DFT results

amorphous InGaZnO4 (cooled at 3 K/ps), O atom (bonded to 1 In and 2 Zn; 3.78 Å from the defect) at an O vacancy holding one H (charge -1; as H on metal; the missing O was bonded to 1 In and 2 Ga; nearest metals Ga at 1.6 Å, In at 1.6 Å, Ga at 2.2 Å, In at 3.1 Å and Ga at 3.6 Å) by r2SCAN meta-GGA (remark: such values missed their lab check; a learned potential made the glass; metals trap two of the electrons, and in HSE06 such forms are almost never as stable as charge +1) → quadrupole coupling C_Q of ¹⁷O 1.73 MHz, field-gradient asymmetry η 0.42